Computed values

When KNaTiO3 (C2/c) (uniaxial strain ε = +3% along [010]) is calculated with PET-OMAD-S (machine-learned potential), the volume is 14.4 Å³ per atom.

When ordered Tl2CTe0.5Se0.25S0.25 (R3m) (under biaxial strain of +1% in the (11-20) plane) is calculated with DFT-PBEsol, the volume is 25.3 Å³ per atom.

When Cu2MnGaSe4 (I-4) (uniaxial strain ε = -1% along [001]) is calculated with DFT-PBEsol, the volume is 21.3 Å³ per atom.

When ordered Ga0.5Al0.5Sb (P3m1) (under biaxial strain of -4.5% in the (11-20) plane) is calculated with DFT (LDA), the volume is 26.6 Å³ per atom.

When GeSb2SeTe3 (Imm2) is calculated with PET-OMAD-S (machine-learned potential), the volume is 29.9 Å³ per atom.

When K6TiMnO7 (Pc) is calculated with PBE+U, the volume is 19.6 Å³ per atom.

When Fe6Co (C2/m) (uniaxial strain ε = -1% along [001]) is calculated with DFT-PBE, the volume is 11.4 Å³ per atom.

We ran DFT (LDA) on In2GaAl3As6 (Cm) and found that its volume is 24.1 Å³ per atom.